At the r2SCAN+D3(BJ) level, iodine dioxide fluoride in Cc, #9 (remark: doubtful: it relaxed to a cell whose proportions differ from the given one's by over 8%) shows a volume per atom of 15.6 Å³/atom. At the PBEsol level, Sn2GeSi9 in P3m1, #156 (ε = +2.4% along [0001], all other strain components zero) shows a computed bandgap of 0.00 eV. According to HSE06+D3, HfRuI6 in P-31m, #162 (biaxial ε_∥ = +1.5%, (0001) plane) has a volume per atom of 39.0 Å³/atom. At the optB88-vdW level, VPd7 in I4/mmm, #139 (uniaxial strain ε = -1% along [110]) shows a N(E) within ~0.2 eV of E_F of 1.026 states/eV per atom. According to PBEsol, LaPbO2Br in I4mm, #107 (biaxial ε_∥ = +2%, (001) plane) (remark: without LO-TO splitting) has a highest optical phonon frequency at Γ of 403 cm⁻¹. At the LDA level, Na2SrPbI6 in R3, #146 (remark: doubtful) shows an average electron effective mass of 1.26 m0. According to PBEsol, SnGe in C2/m, #12 (at 6 gigapascals) has a softest optical mode frequency at q = 0 (negative if unstable) of 29.28 cm⁻¹. At the HSE06 level, HgRh2O4 in Fd-3m, #227 shows a computed bandgap of 2.07 eV. According to r2SCAN0, InAlN2 in R-3m (at 12 GPa) has a computed bandgap of 4.71 eV. As measured, Al0.5In0.5N (alloy, wurtzite, P63mc) has an optical gap of 2.56 eV (film, sputtered on sapphire, degenerate n-type 10^20-10^21 cm-3, Burstein-Moss shifted). According to PET-OMAD-S (machine-learned potential), Sc6Ga2N in Fm-3m, #225 (remark: without LO-TO splitting) has a highest optical phonon frequency at Γ of 495 cm⁻¹. At the PBEsol level, GdOs2Si2 in I4/mmm, #139 shows a N(E) within ~0.4 eV of E_F of 0.610 states/eV per atom, a frequency of the highest optical mode at Γ in the computed cell of 422.6 cm⁻¹ and a maximum local spin moment of 6.950 μ_B. According to SevenNet-l3i5 (machine-learned potential), Mg2SnGeO6 in R3, #146 has a formation energy of -2.09 eV per atom.